r²SCAN+rVV10 run on unsupported 3-cation-layer slab model of the rutile (P42/mnm) GeO2 (101) surface, uncovered surfaces (remark: not checked against measurements; it may have no barrier to the lower form; only metastable) finished: surface stress along the 4.40 Å cell edge (tensile positive) = -0.90 N/m, surface stress perpendicular to the 4.40 Å cell edge (tensile positive) = -0.45 N/m, absolute value of the shear surface stress τ_xy with x parallel to the 4.40 Å lattice vector = 0.00 N/m